{"formula": "HfZr₃O", "sg": "Pm3̄m, #221", "xc": "DFT (r2SCAN)", "Bader partial charge averaged over Hf sites [e]": -0.46, "Bader partial charge averaged over Zr sites [e]": 0.67, "Bader partial charge averaged over O sites [e]": -1.55}
{"formula": "Ca₄ZrNb₃N₈", "sg": "R3̄m, #166", "xc": "DFT (r2SCAN)", "absorptive part of the interband relative permittivity at 0.5 eV": 13, "absorptive part of the interband relative permittivity at 0.75 eV": 3.7, "absorptive part of the interband relative permittivity at 1 eV": 1.7, "absorptive part of the interband relative permittivity at 1.25 eV": 1.1, "absorptive part of the interband relative permittivity at 1.5 eV": 0.82, "absorptive part of the interband relative permittivity at 2 eV": 0.83}
{"formula": "ThNi2Sn2", "sg": "P4/nmm", "xc": "DFT (r2SCAN)", "optical dielectric constant (real part, 633 nm)": -0.15, "absorptive part ε2 of the complex permittivity for 633 nm light": 16}
{"formula": "Hf₂FeIn", "sg": "P4/mmm, #123", "xc": "DFT (r2SCAN)", "bulk modulus B [GPa]": 120}
{"formula": "Cs₂Hg₃Cl₈", "sg": "C2/m, #12", "xc": "r2SCAN+rVV10", "energy above the convex hull [meV per atom]": 49, "crystal binding energy relative to isolated atoms [eV/atom]": 2.40, "D_calc [g cm⁻³]": 4.36, "E_form (SOC) [eV/atom]": -1.301}
{"formula": "nitronium nitrate (N2O5)", "sg": "P63/mmc", "xc": "r2SCAN+rVV10", "effective mass of conduction electrons within the a–b plane [m_e]": 8.8, "effective electron mass in the c direction [m_e]": 6.1}
{"formula": "KYCrCl6", "sg": "C2/c", "xc": "r2SCAN+U+rVV10", "Vzz(K) [×10²¹ V/m²]": -0.83, "η of the EFG at K": 0.02, "magnitude of the K quadrupole coupling constant [MHz]": 1.20, "highest ν_NQR(K) [MHz]": 0.602, "Vzz(Y) [×10²¹ V/m²]": 3.03, "η of the EFG at Y": 0.54}
{"formula": "CuAlSe₂ (copper aluminum selenide)", "sg": "R3m, #160", "xc": "DFT (r2SCAN)", "plasma energy ħω_p [eV]": 0.48, "root-mean-square Fermi velocity [×10⁵ m/s]": 2.06, "interconnect figure of merit ρλ [×10⁻¹⁶ Ω m²]": 529, "min. plasma freq. [eV]": 0.33, "maximum plasma frequency [eV]": 0.54, "resistivity–mean free path product along the best axis [×10⁻¹⁶ Ω m²]": 417}
{"formula": "K₂Co(SeO₃)₂", "sg": "C2/m, #12", "xc": "r2SCAN+U", "net magnetization [μ_B/atom]": 0.00}
{"formula": "Na₂U₂HfS₆", "sg": "C2/m, #12", "xc": "DFT (r2SCAN)", "magnitude of ms(U) with SOC [μB]": 2.31, "magnitude of ms(Hf) with SOC [μB]": 0.15, "total spin magnetic moment with spin-orbit coupling [μB per formula unit]": 5.77}
{"formula": "LaPtSn₂", "sg": "Cmcm, #63", "xc": "DFT (r2SCAN)", "optical dielectric constant (real part, 633 nm)": 5.5, "absorptive part ε2 of the complex permittivity for 633 nm light": 18}
{"formula": "Cs2Mg2InCl7", "sg": "I4/mmm", "xc": "r2SCAN+rVV10", "Vzz(Cs) [×10²¹ V/m²]": 0.133, "η of the EFG at Cs": 0.00, "magnitude of the Cs quadrupole coupling constant [MHz]": 0.011, "highest ν_NQR(Cs) [MHz]": 0.002, "Vzz(Mg) [×10²¹ V/m²]": -0.46, "η of the EFG at Mg": 0.00}
{"formula": "B2 TiRu", "sg": "Pm3̄m, #221", "xc": "DFT (r2SCAN)", "CIELAB lightness L*": 82, "color coordinate a*": 0.00, "colour coordinate b*": -3, "chroma C*": 3}
{"formula": "BaIn₂Bi", "sg": "Cmcm, #63", "xc": "r2SCAN+rVV10", "position of the reflectivity dip [nm]": 630, "reflectivity at the dip [%]": 45}
{"formula": "NdPd₃S₄", "sg": "Pm3̄n, #223", "xc": "DFT (r2SCAN)", "Bader partial charge averaged over Nd sites [e]": 1.99, "Bader partial charge averaged over Pd sites [e]": 0.30, "Bader partial charge averaged over S sites [e]": -0.72}
{"formula": "SmFeSi", "sg": "P4/nmm, #129", "xc": "DFT (r2SCAN)", "plasma energy ħω_p [eV]": 1.83, "root-mean-square Fermi velocity [×10⁵ m/s]": 1.95, "interconnect figure of merit ρλ [×10⁻¹⁶ Ω m²]": 32.8, "min. plasma freq. [eV]": 1.72, "maximum plasma frequency [eV]": 2.04, "resistivity–mean free path product along the best axis [×10⁻¹⁶ Ω m²]": 28.2}
{"formula": "YTa2Ge2", "sg": "I4/mmm", "xc": "DFT (r2SCAN)", "shear modulus μ [GPa]": 54.3, "Young modulus [GPa]": 144, "Poisson's ratio ν": 0.33, "D_calc [g cm⁻³]": 10.2, "incompressibility K [GPa]": 139, "universal elastic anisotropy index": 6.9}
{"formula": "BaSrSnO₄", "sg": "Cmcm, #63", "xc": "hybrid DFT (HSE06)", "calculated energy gap [eV]": 4.42}
{"formula": "La₂Au₅Zn₅", "sg": "Pmmm, #47", "xc": "DFT (r2SCAN)", "Zn 3d orbital occupancy per atom": 10, "normalized first moment of the occupied Zn 3d projected density of states about EF [eV]": -7.55}
{"formula": "BiRh₂O₅", "sg": "Pnma, #62", "xc": "DFT (r2SCAN)", "Bader partial charge averaged over Bi sites [e]": 2.05, "Bader partial charge averaged over Rh sites [e]": 1.49, "Bader partial charge averaged over O sites [e]": -1.00}
{"formula": "Ti₄SnP₂S", "sg": "P6̄m2, #187", "xc": "DFT (r2SCAN)", "atomic volume [A^3/atom]": 16.7}
{"formula": "Ca₅In₂Ge", "sg": "I4/mcm, #140", "xc": "DFT (r2SCAN)", "atomic volume [A^3/atom]": 31.0}
{"formula": "Sr₂Pt₃AgAs₄", "sg": "P4̄m2, #115", "xc": "DFT (r2SCAN)", "NN Pt–As separation [Å]": 2.49, "NN Ag–As separation [Å]": 2.66, "NN Sr–As separation [Å]": 3.36}
{"formula": "BaPt₂Zn", "sg": "R3̄m, #166", "xc": "DFT (r2SCAN)", "atomic volume [A^3/atom]": 23.9}